DFT results

Compound	Case	Functional	Remark	Direct NMP hole capture cross section, 300 K, charge state +1 [cm²]	Direct NMP hole capture cross section, 150 K, charge state +1 [cm²]	Direct NMP hole capture cross section, 450 K, charge state +1 [cm²]	Hole capture coefficient Cp at 300 K by direct multiphonon capture, initial charge state +1 [cm³/s]	Local Arrhenius activation energy of the cross-section for capturing a hole at charge +1, near 300 K [eV]
zinc monoxide	Au substituting for Zn, total magnetic moment 1 μB for q = +2 and 0 μB for q = +1	HSE06 + one-dimensional multiphonon theory	such values missed their lab check badly, and real capture can be far faster	1.7e-19	2.6e-21	1.2e-18	1.6e-12	0.14